Computed values

At the WC level, monoclinic GaCdAgTe3 in Cm (remark: doubtful: it includes the strain energy of another functional's geometry) shows a formation enthalpy of -0.20 eV atom⁻¹. According to PBEsol, a neutral Ga vacancy defect (site 1 of 4) in orthorhombic Ga4N3As in Pmn2_1 (32-atom cell, μi = μi(pure element)) has a defect formation energy of 4.27 eV.